Computed values

r²SCAN predicts that β-K2CO3 has a lattice constant a of 5.593 Å, a lattice constant b of 10.03 Å and a lattice constant c of 6.750 Å.